DFT results

Within SevenNet-l3i5 (machine-learned potential), the (001) surface of NiWO4 in P2/c (9.8 Å film) is found to have a surface formation energy of 1.20 J m⁻².
The (001) face of HfTa2C3 in Immm, orthorhombic (film thickness 14.4 Å) was studied in PBE, where its surface formation energy equals 3.60 J m⁻².
The (001) face of bcc Cr (film thickness 12.7 Å) was studied in PBEsol (remark: doubtful), where its surface formation energy equals 3.72 J m⁻². In the lab, Cr (bcc, Im-3m) shows a mean surface energy of 2.32 J/m² (best value, extrapolated to 0 K).
Within LDA, the (10-10) face of wurtzite CdS (film thickness 3.6 Å) (remark: doubtful: it includes the strain energy of another functional's geometry) is found to have a surface formation energy of 0.39 J m⁻².
Within r2SCAN, the (010) face of In2GaAl3P3As3 in Cm, monoclinic (film thickness 12.1 Å) is found to have a surface formation energy of 0.81 J m⁻².
The (10-10) face of rhombohedral AlF3 (film thickness 7.1 Å) was studied in PET-OMat-S (machine-learned potential), where its surface formation energy equals 0.85 J m⁻².
The (010) face of TaTiSi2 in Pmc21, orthorhombic (film thickness 5.0 Å) was studied in PBE (remark: doubtful: it includes the strain energy of another functional's geometry), where its surface formation energy equals 2.49 J m⁻².
The (11-20) face of HgZnSeTe in P3m1, trigonal (film thickness 8.6 Å) was studied in vdW-DF-cx (remark: doubtful: it includes the strain energy of another functional's geometry), where its surface formation energy equals 0.30 J m⁻².